DFT results

Within r²SCAN+rVV10, (3-aminopropyl)triethoxysilane adsorbed on dried amorphous SiO2, with strained, exposed Si and 1.4 free OH per nm² (coverage 0.69 per nm², intact) (remark: one small patch, and a learned potential made the glass; the surface is metastable, as it has a lower form) is found to have a shortest N_ads–Si_surf bond distance of 1.89 Å, a shortest H···O hydrogen-bond distance (surface O-H donor) of 1.79 Å, a largest change in C-N bond length on adsorption of 0.029 Å, a largest change in C-O bond length on adsorption of 0.026 Å and a largest change in N-H bond length on adsorption of 0.015 Å. An O interstitial (Oᵢ) in InGaZnO₄ in P2/m (Ga and Zn ordered in rows, charge -1, spin 1/2, about Cs symmetry, nucleus: O with 1 Ga at 1.92 Å, 2 Zn at 1.95 to 1.96 Å and 1 O at 2.08 Å, part of the defect and with the most spin) was studied in hybrid DFT (HSE06) (remark: this charge is never the stable one; the state is in doubt), where its ¹⁷O isotropic hyperfine coupling constant equals -61.6 MHz, its anisotropic part b of the ¹⁷O hyperfine interaction (A∥ = a_iso + 2b) equals -81.5 MHz, its eQV_zz/h at the ¹⁷O nucleus equals -6.93 MHz, its electric field gradient asymmetry parameter equals 0.35, its net unpaired spin inside the atomic Voronoi polyhedron equals 0.500 electrons and its spin-up minus spin-down s occupation in the atom's PAW sphere equals 0.011 electrons. Within one-shot HSE06 on r²SCAN+rVV10 orbitals and geometries, an isolated slab with 6 metal-atom layers built from bulk ferroelectric Pca21 HfO₂ in the (010) orientation (c as the polar axis, uptake of 3 H₂O per surface in a 26 Å² cell) (remark: not checked against measurements; some molecules are loosely bound and turn easily; sensitive to the arrangement of H; the k-mesh can miss a band edge) is found to have an IE (higher-E_vac face) of 7.28 eV, an ionisation energy on the lower-vacuum-level side of 7.24 eV, an electron affinity of the surface with the higher vacuum level of 0.97 eV, an electron affinity E_ea of the termination with the lower vacuum energy of 0.93 eV and a computed bandgap (counting any surface states) of 6.31 eV. Within transition-state theory on HSE06-D3(BJ)//r²SCAN+rVV10, the reaction O-H* + Mo(NMe2)4 → O-Mo(NMe2)3* + HNMe2 (Mo(NMe2)4 = tetrakis(dimethylamido)molybdenum) at a full inhibitor layer of aniline (bound by aniline + OH* → C6H6N* + H2O; 4.5 per nm²), less one molecule per cell, on amorphous Al₂O₃ film surface with an areal OH density of 7.2/nm² (lateral cell area 1.11 nm², under 10 Pa of gas) (remark: not checked against measurements; from a constrained structure, not a true saddle; one patch of a glass that a learned potential made; the slab has a lower form; with estimated vibrations) is found to have a log10[k(250 °C)/s⁻¹] for the adsorbed precursor state reacting of -39.8. Within scalar-relativistic ωB97M-V, a free pair of neutral chromium and barium atoms (lowest potential curve found, separated-atom asymptote set to zero) (remark: not checked against measurements) is found to have a V(r = 0.7 Å) of 645.1 eV, a V(r = 0.8 Å) of 404.0 eV, a V(r = 0.9 Å) of 254.9 eV, a V(r = 1 Å) of 159.7 eV, a V(r = 1.1 Å) of 103.2 eV and a V(r = 1.2 Å) of 68.40 eV. Within DFT (r2SCAN), layered hexagonal phase of AlN with a gadolinium cation fraction of 25%, constrained to stay flat (0 GPa, Al₃₆Gd₁₂N₄₈ quasirandom supercell, single configuration) (remark: not checked against measurements) is found to have an energy relative to the wurtzite phase of 281.0 meV per formula unit. Within LDA on r²SCAN geometries, the inversion domain boundary described by Holt's model, with (10-10) boundary plane, in InAs in P6₃mc (translated along the interface relative to the ideal geometry) (remark: not checked against measurements) is found to have a fault energy per unit area of 358 mJ/m². an isolated pair of neutral Si and Xe atoms (lowest electronic state found, head-on collision, by centre-of-mass energy) was studied in scalar-relativistic r²SCAN (remark: not checked against measurements), where its r_min at 1 eV equals 2.271 Å, its r_min at 3 eV equals 2.039 Å, its r_min at 10 eV equals 1.743 Å, its r_min at 30 eV equals 1.452 Å, its r_min at 100 eV equals 1.107 Å and its r_min at 300 eV equals 0.816 Å. Within ωB97M-V//ωB97X-D3(BJ), the gas-phase dissociative electron attachment e⁻ + CoClBr → CoBr⁻ + Cl (remark: not checked against measurements; a ground state's spin is unsure) is found to have a reaction threshold energy from thermochemistry at 0 K of 2.72 eV. Ruddlesden-Popper Sr₄Ti₃O₁₀ with Sr-site Ca substitution (x = 4/2 per formula unit) (lowest arrangement found, stress-free, space group Aea2, the ideal Ruddlesden-Popper cell's axes a ≤ b) was studied in DFT (LDA) (remark: not checked against measurements; the Ruddlesden-Popper cell can't hold tilts that may lower it; includes local shifts around the defects), where its average polar shift of Ti in the a direction equals 0.045 Å, its b component of the average Ti polar displacement equals 0.045 Å and its avg. Ti polar shift ∥ c equals 0.000 Å. Within r²SCAN+rVV10, the reaction Ru(EtCp)2 → C14H17Ru* + H* (by C-H scission; Ru(EtCp)2 = bis(ethylcyclopentadienyl)ruthenium) at a full inhibitor layer of acetic acid (bound by AcOH → C2H3O2* + ½ H2; 6.7 per nm²), less one molecule per cell, on clean Cu(111) (1.48 nm² surface unit cell) (remark: not checked against measurements; the inhibitors move aside, over an unknown barrier) is found to have a reaction energy with the products still adsorbed, referenced to the separated reactants of 0.49 eV. Within B2GP-PLYP-D3(BJ)//ωB97X-D3(BJ), gaseous TiCl(OMe) (name: chloro(methoxo)titanium) (remark: not checked against measurements; spin-contaminated) is found to have an EA (vertical) of 0.72 eV, an adiabatic EA of 0.75 eV and a vertical detachment energy (VDE) of the anion of 0.78 eV.